Computed values

compound & case & method & remark & transition-state energy relative to the separated reactants [eV] & energy barrier with respect to the adsorbed state [eV] \\
\hline
amorphous SiO2 with 4.1 OH per nm² & reaction O-H* + Hf(NMe2)4 → O-Hf(NMe2)3* + HNMe2 (Hf(NMe2)4 = tetrakis(dimethylamido)hafnium) at a full inhibitor layer of trimethoxy(propyl)silane (bound by Si(nPr)(OMe)3 + H* → SiC5H13O2* + CH4O; 2.8 per nm²), 1.45 nm² cell & rev-vdW-DF2//r2SCAN+rVV10 & not checked against measurements; from a constrained structure, not a true saddle; one patch of a glass that a learned potential made; the slab has a lower form & 2.05 & 2.68 \\